DFT results

compound & case & theory & remark & Hf 4f7/2 BE (vs. E$_{vac}$ of the adsorbate-free surface, one-point calibration to experiment) [eV] \\
\hline
($\bar{1}$11)-oriented monoclinic HfO$_2$ after surface hydroxylation (2.3 × 10¹⁴ terminal and 2.3 × 10¹⁴ bridging OH groups/cm²) & surface Hf atom (bonded to 7 O; 1.8 Å below the adsorbate-free surface's top heavy atom) beside intact adsorbed AlMeCl2, adsorbate coverage of 0.76 per nm² & r²SCAN ΔSCF on r²SCAN+rVV10 geometries & its lab check passed, but had no case like this; its calibration, in a metal, may not carry over; a bond of the surface opens; less sure for a transition metal in a compound & 21.47 \\